Computed values

* diamond cubic Si, In-vacancy pair (In_Si–V_Si): r2SCAN binding energy E_b (positive = bound) for In_Si (q = -1) + V_Si (q = +1) ⇌ (In_Si-V_Si) (q = 0) 2.36 eV, binding energy E_b (positive = bound) for In_Si (q = -1) + V_Si (q = 0) ⇌ (In_Si-V_Si) (q = -1) 1.95 eV, binding energy E_b (positive = bound) for In_Si (q = -1) + V_Si (q = -1) ⇌ (In_Si-V_Si) (q = -2) 1.53 eV
* SrAg2Al3 (P6/mmm), (10-11) surface, terminated by a half-occupied layer of Al over Ag: r2SCAN outward relaxation of surface Al atoms relative to the slab center -0.16 Å